| Compound | Theory | Remark | Rate per path of hopping in the second easiest direction (25 °C) [s⁻¹] | Rate per path of hopping in the second easiest direction (100 °C) [s⁻¹] | Rate per path of hopping in the second easiest direction (250 °C) [s⁻¹] | Rate per path of hopping in the second easiest direction (400 °C) [s⁻¹] |
|---|---|---|---|---|---|---|
| a single In adatom on bare RuAl(110) | transition-state theory on RPBE with rev-vdW-DF2's prefactor | the same calculation in r2SCAN+rVV10 missed its lab check on barriers | 1600 | 110000 | 1.4e+07 | 2.1e+08 |
| lone Na adatom on bare anatase TiO2(101) | transition-state theory on r2SCAN+rVV10 | this method missed its lab check on barriers | 2.8e-05 | 0.090 | 900 | 150000 |
| B adatom on Rh(110) | transition-state theory on RPBE with PBEsol's prefactor | the same calculation in r2SCAN+rVV10 missed its lab check on barriers | 9.4e-09 | 0.00015 | 9.3 | 4200 |
| Sb/GaAs(110) (single adatom, bare surface) | transition-state theory on HSE06//r2SCAN+rVV10 with r2SCAN+rVV10's prefactor | the same calculation in r2SCAN+rVV10 missed its lab check on barriers | 7.6e-08 | 0.00067 | 21 | 6700 |
| Ge/InAs(110) (single adatom, bare surface) | transition-state theory on HSE06//r2SCAN+rVV10 with r2SCAN+rVV10's prefactor | the same calculation in r2SCAN+rVV10 missed its lab check on barriers | 0.011 | 10 | 25000 | 1.9e+06 |
| Au/hydroxylated α-Al2O3(0001) (single adatom, 15.3 bridging OH per nm²) | transition-state theory on HSE06//r2SCAN+rVV10 with r2SCAN+rVV10's prefactor | the same calculation in r2SCAN+rVV10 missed its lab check on barriers | 530000 | 1.1e+07 | 3.8e+08 | 2.7e+09 |